First-principles data

| crystal | space group | system | method | remark | result | experimental value |
|---|---|---|---|---|---|---|
| elemental silver | C2/m, #12 | (100)-oriented surface, 7.3 Å slab | PBE | - | nearest-neighbor distance averaged over all atoms 2.864 Å; film thickness (nucleus to nucleus) 5.707 Å; smallest interatomic separation 2.853 Å | - |
| platinum diselenide | - | antimony substitutional on selenium in a sheet, Sb doping level: 7.14% | PBE | - | density of states within about 0.4 eV of the Fermi energy 0.262 states/eV per atom | - |
| Pt5SbSi | P4/mmm | Ir substituting for Pt (11-fold site), 5% Ir | PBE | - | density of states within about 0.4 eV of the Fermi energy 0.371 states/eV per atom | - |
| Bi2Sb4Se3Te6 | C2/m, #12 | two-dimensional crystal, 2 ML | LDA | - | CBM depth below vacuum 4.50 eV | - |
| Ga2Al3As4Sb | R3m, #160 | (11-20)-oriented surface, 4.1 Å slab | PBE+D4 | - | CBM depth below vacuum 3.74 eV | - |
| cadmium selenide | P63/mmc, #194 | (11-20)-oriented surface, 4.1 Å slab | PBE | - | calculated energy gap 1.27 eV | bulk CdSe (α, P63mc): band gap 1.74 eV (298 K) |
| WMoS3O | - | two-dimensional crystal | TPSS | doubtful: it includes the strain energy of another functional's geometry | enthalpy of formation -1.07 eV/atom | - |
| GeSi5N8 | F-43m | - | rSCAN | - | calculated maximum gap around the Fermi energy 4.083 eV; calculated HOMO-LUMO energy gap ΔE_HL 4.083 eV | - |
| ZrSn2GeSi2N8 | Pm | - | HSE06@PBE | - | calculated energy gap 2.58 eV | - |
| ScSbSeSTe | - | sheet | PET-MAD-S 1.6 (machine-learned potential) | - | ΔE_mix vs. isostructural 2D ScSbSe2Te and 2D ScSbS2Te -0.517 meV/atom | - |
| NbWSi4 | C2/m, #12 | -3% biaxial strain in the (001) plane, {101} in the parent tetragonal cell | MS2 | - | density of states within about 0.4 eV of the Fermi energy 0.248 states/eV per atom | - |
| InGa3N4 | P63mc, #186 | neutral nitrogen vacancy (site 2 of 2), calculated in a cell of 32 atoms | PBE | - | mean outward relaxation of the nearest neighbours around the defect -0.051 Å; maximum host-atom displacement 0.295 Å | - |
| InGaTe5 | I-4, #82 | - | HSE06@PBE | - | calculated minimum direct energy gap 1.496 eV | - |
| zinc blende cadmium telluride | - | arsenic substitutional on tellurium, site fraction 1/16 | PBEsol | - | ΔE_sub 1.35 eV | - |
| strontium carbonate | Pnma, #62 | (110)-oriented surface, 5.6 Å slab | PBE | - | CBM depth below vacuum 2.30 eV | - |
| Si4Ge2As3P3 | - | two-dimensional crystal | rSCAN | doubtful | CBM depth below vacuum 3.86 eV | - |
| KMo2AgC2 | P-6m2 | - | PBEsol | doubtful: the average over energy may be far from the value at the Fermi level itself, and can even change the other way | density of states within about 0.4 eV of the Fermi energy 0.653 states/eV per atom | - |
| SnGe5N8 | I-4 | - | MACE-MPA-0 (machine-learned potential) | - | enthalpy of formation 0.03 eV/atom | - |
| LiAg2 | P-3m1, #164 | (0001)-oriented surface, 20.6 Å slab | PBE | - | density of states within about 0.2 eV of the Fermi energy 0.286 states/eV per atom | - |
| Ir2PdNiSi4 | Pm | - | PBEsol | - | enthalpy of formation -0.68 eV/atom | - |
| Sc6Ga2AlInN10 | Amm2 | - | PET-OMat-S+D3(BJ) (machine-learned potential) | - | highest Gamma-point phonon wavenumber of the calculated cell 680.1 cm-1; energy of mixing ΔE_mix (reference states: Sc3GaAlN5 and Sc3GaInN5, both in space group I4mm) 8.990 meV/atom | - |
| PdNi2 | C2/c, #15 | (001)-oriented surface, 8.4 Å slab | vdW-DF | - | density of states within about 0.2 eV of the Fermi energy 1.645 states/eV per atom; spin polarization P close to the Fermi level -82.02 %; max. atomic spin moment m_s 0.776 μ_B | - |
| zirconium silicon sulfide | P4/nmm, #129 | selenium substitutional on sulfur, site fraction 1/8 | PBEsol | doubtful: it includes the strain energy of another functional's geometry | ΔE_sub 0.63 eV | - |
| Cu4InAu3Sn4 | P4mm, #99 | palladium substitutional on gold (site 3 of 3), site fraction 1/6 | PBE | - | ΔE_sub -0.27 eV | - |
| SnSi2Ge3 | Cm | - | HSEsol | - | calculated maximum gap around the Fermi energy 0.610 eV; calculated HOMO-LUMO energy gap ΔE_HL 0.610 eV | - |
| η2-AlCu | - | (100)-oriented surface, 8.9 Å slab | PBE | - | nearest-neighbor distance averaged over all atoms 2.477 Å; film thickness (nucleus to nucleus) 7.461 Å; smallest interatomic separation 2.436 Å | - |
| Mg2AsI | R3m, #160 | neutral arsenic vacancy, calculated in a cell of 28 atoms | LAK | - | max. atomic spin moment m_s 0.032 μ_B | - |
| MoReS4 | Cm, #8 | two-dimensional crystal, number of layers: 1 | LDA | doubtful: it includes the strain energy of another functional's geometry | enthalpy of formation -0.74 eV/atom | - |
| Cd2STe | R3m, #160 | neutral cadmium vacancy (next to 1 S and 3 Te), calculated in a cell of 28 atoms | PBE | doubtful | total spin magnetic moment of the cell 0.496 μ_B; max. atomic spin moment m_s 0.120 μ_B | - |
| In2PAs | P-4m2, #115 | - | r2SCAN | - | bulk modulus 63 GPa | - |
| β-Bi2Pd | - | neutral antisite bismuth on the palladium sublattice, (001) biaxial strain ε = -1.2%, 27-atom cell, Bi-rich limit | SevenNet-0 (machine-learned potential) | doubtful: it includes the strain energy of another functional's geometry | formation energy 1.69 eV | - |
| ThPb | - | (11-20) film, about 9 Å thick, with Ge for the outermost Pb | PBEsol | - | calculated energy gap 0.00 eV | - |